Simulation summary

With rigid-ion Morse (force field), we obtain for BaSrSnO4 (Cmcm, #63) a VRH shear modulus G of 52.14 GPa, a Hill-averaged Young's modulus of 134.1 GPa, a Hill-averaged Poisson ratio of 0.286, a longitudinal acoustic velocity (polycrystalline average) of 5.317 km s⁻¹, a polycrystalline shear wave velocity of 2.911 km s⁻¹ and an elastic Debye temperature θD of 385.8 K.
Calculations on NbPd2Cu (P4/mmm, #123) with PET-OMat-S (machine-learned potential) (remark: doubtful: the cell is unstable against strain in DFT) yield a VRH shear modulus G of 17.24 GPa, a Hill-averaged Young's modulus of 49.82 GPa, an elastic stiffness c11 of 167.7 GPa, an elastic stiffness c12 of 146.8 GPa, an elastic stiffness c13 of 134.7 GPa and an elastic stiffness c33 of 184.1 GPa.
Calculations on MgAgGaTe3 (Cm, #8) with optPBE-vdW yield a VRH shear modulus G of 12.78 GPa, a Hill-averaged Young's modulus of 34.35 GPa, a Hill-averaged Poisson ratio of 0.344, a longitudinal acoustic velocity (polycrystalline average) of 3.312 km s⁻¹, a polycrystalline shear wave velocity of 1.615 km s⁻¹ and an elastic Debye temperature θD of 168.3 K.
Calculations on TiSi3O8 (C2/m, #12) with DFT (PBEsol) yield a VRH shear modulus G of 172.9 GPa, a Hill-averaged Young's modulus of 428.8 GPa, a Hill-averaged Poisson ratio of 0.240, a longitudinal acoustic velocity (polycrystalline average) of 10.91 km s⁻¹ and a polycrystalline shear wave velocity of 6.378 km s⁻¹.
Calculations on AuMg3Zn2 (Amm2) with PET-OMat-S (machine-learned potential) yield a VRH shear modulus G of 26.64 GPa, a Hill-averaged Young's modulus of 69.58 GPa, a Hill-averaged Poisson ratio of 0.306, a longitudinal acoustic velocity (polycrystalline average) of 3.904 km s⁻¹, a polycrystalline shear wave velocity of 2.064 km s⁻¹ and an elastic Debye temperature θD of 263.4 K.
Calculations on Pt4AsP6N (P1, #1) with PET-OMAD-S (machine-learned potential) yield a VRH shear modulus G of 93.07 GPa, a Hill-averaged Young's modulus of 236.6 GPa, a highest Γ-point phonon frequency of the simulation cell of 640.4 cm⁻¹, an excess enthalpy over a mechanical mixture of P21 Pt2P3N and P21 Pt2AsP3 of 35.88 meV/atom, a Hill-averaged Poisson ratio of 0.271 and a longitudinal acoustic velocity (polycrystalline average) of 5.529 km s⁻¹.
Calculations on double perovskite Ba2MgTeO6 with PET-OMat-S (machine-learned potential) yield a VRH shear modulus G of 68.09 GPa, a Hill-averaged Young's modulus of 169.3 GPa, an elastic stiffness c11 of 170.3 GPa, an elastic stiffness c12 of 79.47 GPa, an elastic stiffness c44 of 89.35 GPa and a Hill-averaged Poisson ratio of 0.243.
With PET-MAD-S 1.6 (machine-learned potential), we obtain for RuCu3 (I4/mmm, #139) a VRH shear modulus G of 57.29 GPa, a Hill-averaged Young's modulus of 155.3 GPa, an elastic stiffness c11 of 214.3 GPa, an elastic stiffness c12 of 152.6 GPa, an elastic stiffness c13 of 166.5 GPa and an elastic stiffness c33 of 209.7 GPa.